Simulation summary

We ran transition-state theory on optB88-vdW//r2SCAN+rVV10 (no better than guessing on published processes) on the initial uptake of bis(cyclopentadienyl)cobalt after the inhibitor butanethiol (100 Pa; a full layer wherever it stays) on bare Cu(111) versus methylated amorphous SiO2 (a model of SiOCH), with 2.8 Si-CH3 and 1.4 OH per nm² (under 10 Pa of precursor) (remark: r2SCAN+rVV10 missed its lab check on sticking probabilities; first steps on ideal surfaces, not a film's selectivity; one patch of a glass that a learned potential made; the slab may have a lower form; this approach missed its lab check on selectivity; uptake on Cu(111) is rough) and found that its log10 of the ratio of the uptake rate on Cu(111) to that on SiOCH at 150 °C is -23.0 and its log10 of the ratio of the uptake rate on Cu(111) to that on SiOCH at 250 °C is -19.4.